Simulation summary

MnLaF5 in C2/c, No. 15; r2SCAN+U; mean on site force constant (La): 228 N/m; mean on site force constant (Mn): 169 N/m; mean on site force constant (F): 82 N/m
MnPt4 in I4/m; r²SCAN; mean on site force constant (Mn): 110 N/m; mean on site force constant (Pt): 162 N/m
half-Heusler NiLuSb in F-43m, No. 216; r²SCAN; mean on site force constant (Lu): 152 N/m; mean on site force constant (Ni): 108 N/m; mean on site force constant (Sb): 155 N/m
HgGdCsSe3 in Cmcm, No. 63; r2SCAN+rVV10; mean on site force constant (Cs): 26 N/m; mean on site force constant (Gd): 101 N/m; mean on site force constant (Hg): 85 N/m; mean on site force constant (Se): 89 N/m
Ti2Pt2InBi in I-42d; r²SCAN; mean on site force constant (Ti): 134 N/m; mean on site force constant (Pt): 186 N/m; mean on site force constant (In): 162 N/m; mean on site force constant (Bi): 183 N/m
Sn2MnY6S14 in P3, No. 143; r²SCAN; mean on site force constant (Y): 114 N/m; mean on site force constant (Mn): 80 N/m; mean on site force constant (Sn): 244 N/m; mean on site force constant (S): 117 N/m
LaBa3S4 in P2/c, No. 13; r2SCAN+rVV10; mean on site force constant (Ba): 78 N/m; mean on site force constant (La): 92 N/m; mean on site force constant (S): 74 N/m
LiNa3P2O7 in C2221, No. 20; r²SCAN; mean on site force constant (Na): 50 N/m; mean on site force constant (Li): 83 N/m; mean on site force constant (P): 1036 N/m; mean on site force constant (O): 348 N/m
melilite-type Be2Y2SiO7; r²SCAN; mean on site force constant (Y): 229 N/m; mean on site force constant (Be): 279 N/m; mean on site force constant (Si): 752 N/m; mean on site force constant (O): 287 N/m
CuInGeS4 in I-4; r²SCAN; mean on site force constant (Cu): 61 N/m; mean on site force constant (In): 154 N/m; mean on site force constant (Ge): 251 N/m; mean on site force constant (S): 146 N/m
Ga2BaB2O7 in Cmcm, No. 63; r²SCAN; mean on site force constant (Ba): 100 N/m; mean on site force constant (Ga): 374 N/m; mean on site force constant (B): 634 N/m; mean on site force constant (O): 337 N/m
RuSbO4 in P21/c, No. 14; r²SCAN; mean on site force constant (Ru): 476 N/m; mean on site force constant (Sb): 497 N/m; mean on site force constant (O): 244 N/m
CuCrGeS4 in Imma; r²SCAN; mean on site force constant (Cu): 76 N/m; mean on site force constant (Cr): 205 N/m; mean on site force constant (Ge): 144 N/m; mean on site force constant (S): 157 N/m
Ni2VO7P in Cm, No. 8; r2SCAN+U; mean on site force constant (Ni): 155 N/m; mean on site force constant (V): 721 N/m; mean on site force constant (P): 957 N/m; mean on site force constant (O): 307 N/m
P2Se in P21/m, No. 11; r2SCAN+rVV10; mean on site force constant (P): 175 N/m; mean on site force constant (Se): 121 N/m
calciotantite (Ta4CaO11); r²SCAN; mean on site force constant (Ca): 87 N/m; mean on site force constant (Ta): 498 N/m; mean on site force constant (O): 244 N/m
strontium molybdate (SrMoO4) in P21/c, No. 14; r²SCAN; mean on site force constant (Sr): 89 N/m; mean on site force constant (Mo): 984 N/m; mean on site force constant (O): 254 N/m
sodium thioarsenite (Na3AsS3) in P213, No. 198; r²SCAN; mean on site force constant (Na): 31 N/m; mean on site force constant (As): 193 N/m; mean on site force constant (S): 93 N/m
Sn3BaO4 in P-62c, No. 190; r²SCAN; mean on site force constant (Ba): 82 N/m; mean on site force constant (Sn): 214 N/m; mean on site force constant (O): 155 N/m
InTeI in P21/c; r2SCAN+rVV10; mean on site force constant (In): 118 N/m; mean on site force constant (Te): 105 N/m; mean on site force constant (I): 50 N/m
PdCaP2O7 in Imma, No. 74; r²SCAN; mean on site force constant (Ca): 102 N/m; mean on site force constant (Pd): 348 N/m; mean on site force constant (P): 990 N/m; mean on site force constant (O): 364 N/m
RbLiS in P4/nmm; r²SCAN; mean on site force constant (Rb): 37 N/m; mean on site force constant (Li): 41 N/m; mean on site force constant (S): 65 N/m
Pt3V in Pm-3m, No. 221; r²SCAN; mean on site force constant (V): 125 N/m; mean on site force constant (Pt): 190 N/m
layered lithium cobalt oxide in R-3m, No. 166; r2SCAN+U; mean on site force constant (Li): 54 N/m; mean on site force constant (Co): 523 N/m; mean on site force constant (O): 259 N/m